Simulation summary

1. (010) orthorhombic Cd₃SSeTe surface [Imm2, no. 44], d_slab = 8.9 Å: PET-MAD-S 1.6 (machine-learned potential) surface energy γ 0.33 J m-2
2. CdMnTe2 [P3m1], (11-20) surface, 4.5 Å film: DFT (PBE) (remark: not the ground state; doubtful: it includes the strain energy of another functional's geometry) surface energy γ 0.25 J m-2
3. (11-20) trigonal InZnNiSb surface [P3m1, no. 156], d_slab = 8.5 Å: DFT (PBE) surface energy γ 0.76 J m-2
4. (11-20) hexagonal AgCd surface [P-6m2, no. 187], d_slab = 6.0 Å: DFT (PBEsol) surface energy γ 0.86 J m-2
5. (001) monoclinic hafnium oxide surface, d_slab = 5.2 Å: LAK (remark: doubtful: it includes the strain energy of another functional's geometry) surface energy γ 1.40 J m-2
6. (010) orthorhombic platinum silicide surface [Pnma, no. 62], d_slab = 5.4 Å: DFT (PBEsol) surface energy γ 1.70 J m-2
7. (110) tetragonal AlCu₂Ag₂ surface [I4mm, no. 107], d_slab = 4.2 Å: DFT (PBEsol) surface energy γ 1.27 J m-2
8. Nb2TiC3 [Immm], (010) surface, 6.7 Å film: PET-OMat-S (machine-learned potential) surface energy γ 1.34 J m-2